DFT results

Within DFT (PBE), monoclinic Pt2SnSe6 in C2/m, #12 (remark: doubtful: it includes the strain energy of another functional's geometry) is found to have a formation energy of -0.35 eV per atom.